Calculated properties

Compound	System	Functional	Remark	Result
SnO2 (P42/mnm) with Te on 4.17% of the Sn sites (1.1×10²¹ cm⁻³)	periodic array of neutral dopants, at the undoped r2SCAN lattice, no spin-orbit coupling	TASK on r2SCAN geometries	not checked against measurements; one dopant per cell can't show mixed charge states	number of itinerant carriers in the host bands per dopant 0.00
3C-SiC (F-43m) with S on 6.25% of the Si sites (3.0×10²¹ cm⁻³)	periodic array of neutral dopants, at the undoped r2SCAN lattice, site symmetry 3m, no spin-orbit coupling	LAK on r2SCAN geometries	not checked against measurements; another form is close in energy, and other methods may prefer it; one dopant per cell can't show mixed charge states	number of itinerant carriers in the host bands per dopant 0.00
Si-substituted anatase TiO₂ (I41/amd) ([Si] = 1.8×10²¹ cm⁻³, 6.25% of Ti sites)	neutral dopants on a regular lattice, r2SCAN cell of the dopant-free crystal, SOC off	DFT-r2SCAN	not checked against measurements	number of itinerant carriers in the host bands per dopant 0.00
Ti-doped α-Ga₂O₃ (space group R-3c), 1.56% Ti on the Ga sublattice, 6.5×10²⁰ cm⁻³	periodic charge-neutral dopants, lattice of the undoped crystal from r2SCAN, site point group 1, no spin-orbit coupling	LAK on r2SCAN geometries	not checked against measurements; another form is close in energy, and other methods may prefer it; one dopant per cell can't show mixed charge states	number of itinerant carriers in the host bands per dopant 0.00
cubic SrTiO₃ (Pm-3m) doped with Ge on 12.5% of the Ti sites (2.1×10²¹ cm⁻³)	neutral dopants on a regular lattice, r2SCAN cell of the dopant-free crystal, SOC off	TASK on r2SCAN geometries	not checked against measurements	number of itinerant carriers in the host bands per dopant 0.00
InAs (F-43m) with F on 3.12% of the As sites (5.6×10²⁰ cm⁻³)	periodic array of neutral dopants, at the undoped r2SCAN+rVV10 lattice, site symmetry mm2, no spin-orbit coupling	TASK on r2SCAN geometries	not checked against measurements; one dopant per cell can't show mixed charge states	number of itinerant carriers in the host bands per dopant 0.00
carbon-doped 2H-MoS₂ (P63/mmc) at a doping level of 7.7×10²⁰ atoms/cm³ (2.08% S-site substitution)	bulk layered material, ordered neutral dopants, lattice constants fixed at pristine r2SCAN+rVV10 values, SOC neglected	LAK on r2SCAN+rVV10 geometries	not checked against measurements; one dopant per cell can't show mixed charge states	number of itinerant carriers in the host bands per dopant 0.00
cubic SiC (3C, F-43m) doped with 7.6×10²⁰ cm⁻³ Pb (1.56% of the C sites)	neutral dopants on a regular lattice, r2SCAN cell of the dopant-free crystal, SOC off	DFT-r2SCAN	not checked against measurements	number of itinerant carriers in the host bands per dopant 0.00
heavily selenium-doped β-Ga₂O₃ (C2/m) with dopants occupying 4.17% of the gallium sites (1.6×10²¹ atoms/cm³)	r2SCAN cell dimensions of the dopant-free crystal, periodic neutral dopants on 4-coordinate sites with O ligands, local point group m, spin-orbit effects excluded	TASK on r2SCAN geometries	not checked against measurements; another form is close in energy, and other methods may prefer it; one dopant per cell can't show mixed charge states	number of itinerant carriers in the host bands per dopant 0.00
ZnO:Cd (P6_3mc, N_Cd = 5.9×10²⁰ cm⁻³, substitutional on 1.39% of the Zn sublattice)	neutral dopants on a regular lattice, r2SCAN cell of the dopant-free crystal, SOC off	LAK on r2SCAN geometries	not checked against measurements	number of itinerant carriers in the host bands per dopant 0.00
Ge_Zn-doped Zn₂SnO₄ (P₄₁₂₂) at 12.5% site fraction, 3.1×10²¹ Ge/cm³	charge-neutral periodic doping, site bonded to 4 oxygen atoms, cell fixed to the undoped r2SCAN lattice, dopant site symmetry 2, no spin-orbit interaction	LAK on r2SCAN geometries	not checked against measurements; another form is close in energy, and other methods may prefer it; one dopant per cell can't show mixed charge states	number of itinerant carriers in the host bands per dopant 0.00
diamond (Fd-3m) with Ge on 1.56% of the C sites (2.8×10²¹ cm⁻³)	periodic array of neutral dopants, at the undoped r2SCAN lattice, no spin-orbit coupling	HSE06 on r2SCAN geometries	not checked against measurements	number of itinerant carriers in the host bands per dopant 0.00; calculated forbidden energy gap of the dopant-free host 5.295 eV
InP (F-43m) with Sb on 1.56% of the P sites (3.1×10²⁰ cm⁻³)	periodic array of neutral dopants, at the undoped r2SCAN+rVV10 lattice, no spin-orbit coupling	LAK on r2SCAN geometries	not checked against measurements	number of itinerant carriers in the host bands per dopant 0.00
C-substituted GaP (F-43m, 3.12% C occupancy on the Ga site, 7.7×10²⁰ cm⁻³)	neutral dopants on a regular lattice, r2SCAN cell of the dopant-free crystal, SOC off	LAK on r2SCAN geometries	not checked against measurements; one dopant per cell can't show mixed charge states	number of itinerant carriers in the host bands per dopant 0.00
carbon-doped 2H-WS₂ (P63/mmc) at a doping level of 7.7×10²⁰ atoms/cm³ (2.08% S-site substitution)	bulk layered material, ordered neutral dopants, lattice constants fixed at pristine r2SCAN+rVV10 values, SOC neglected	HSE06 on r2SCAN+rVV10 geometries	not checked against measurements; one dopant per cell can't show mixed charge states	number of itinerant carriers in the host bands per dopant 0.00
Ge:Ti (Fd-3m, [Ti] = 3.4×10²⁰ cm⁻³, 0.781% of Ge sites)	periodic arrangement of neutral dopant atoms, undoped bulk r2SCAN cell dimensions, without spin-orbit coupling, E_CBM evaluated at L	TASK on r2SCAN geometries	not checked against measurements	number of itinerant carriers in the host bands per dopant 0.00